## Au<sub>12</sub>Ge in Im-3, cubic, (001)-oriented surface, 7.7-Å-thick slab
PBEsol results
vacuum work function: 5.02 eV